First-principles data

When Cs2I8Th in C2/m is calculated with r²SCAN+rVV10, the smallest iodine–iodine separation d_min is 2.79 Å, the shortest Th–I bond length is 3.08 Å and the shortest Cs–I bond length is 3.72 Å.

When MnNiO8P2 in P2_1/m is calculated with r²SCAN+U, the formation energy per atom is -2.08 eV atom⁻¹.

When AsSc2Se in P4/mmm is calculated with DFT-r2SCAN, the ρλ product along the least favorable axis is 15.6 ×10⁻¹⁶ Ω m².

When LiHgPO4 in P-421m is calculated with DFT-r2SCAN, the calculated hydrostatic deformation potential of the gap (dE_g/dlnV) is -1.67 eV and the calculated volume deformation potential of the minimum direct band gap is -3.54 eV.

When La2MgPt4Sn3 in P-4m2 is calculated with DFT-r2SCAN, the reflectance at 450 nm is 35 %, the reflectance at 550 nm is 50 %, the reflectance at 633 nm is 50 % and the reflectance at 650 nm is 51 %.

We ran DFT-r2SCAN on BaPd2Zn3 in Cmcm and found that its bare intraband plasma frequency ħω_p is 3.51 eV, its minimum principal-axis bare plasma energy ħω_p,min is 3.03 eV, its position of the lowest plasmon resonance is 10.03 eV, its −Re(ε)/Im(ε) at a wavelength of 633 nm is 0.47, its solar-weighted absorptance of an optically thick sample is 36 % and its T_lum (film thickness 10 nm) is 31 %.

When IrK5O6 in C2/m is calculated with DFT-r2SCAN, the atomic volume is 16.6 Å^3/atom.

When Ga3Ge2In3Pt in P-62m is calculated with DFT-r2SCAN, the PDOS(EF) of platinum 5d orbitals per eV per atom of Pt is 0.22, the PDOS(EF) of indium 5s orbitals per eV per atom of In is 0.15, the PDOS(EF) of indium 5p orbitals per eV per atom of In is 0.21, the PDOS(EF) of gallium 4s orbitals per eV per atom of Ga is 0.19, the PDOS(EF) of gallium 4p orbitals per eV per atom of Ga is 0.21 and the PDOS(EF) of germanium 4s orbitals per eV per atom of Ge is 0.093.

When MgSc4 in I4/m is calculated with DFT-r2SCAN, the bare intraband plasma frequency ħω_p is 2.65 eV, the minimum principal-axis bare plasma energy ħω_p,min is 2.52 eV, the position of the lowest plasmon resonance is 12.30 eV, the −Re(ε)/Im(ε) at a wavelength of 633 nm is 0.36, the solar-weighted absorptance of an optically thick sample is 43 % and the T_lum (film thickness 10 nm) is 37 %.

We ran DFT-r2SCAN on CdRh3Zr2 in P-3m1 and found that its calculated E_gap is 0.00 eV.

When Mn2NiO12P3 in C2 is calculated with r²SCAN+U, the Ni-site Vzz is 3.12 ×10²¹ V/m², the Ni-site field-gradient asymmetry parameter is 0.86, the magnitude of CQ(Ni) is 12.2 MHz and the highest-frequency Ni NQR line is 6.83 MHz.

We ran DFT-r2SCAN on Ni3Pd in P63/mmc (remark: metallic, and in good metals electrons carry most of the heat) and found that its B/G ratio is 2.83, its longitudinal sound velocity vL is 5.42 km s⁻¹, its shear wave velocity is 2.66 km s⁻¹, its mean acoustic wave velocity is 2.99 km s⁻¹, its θD is 391 K and its κL,min is 1.2 W m⁻¹ K⁻¹.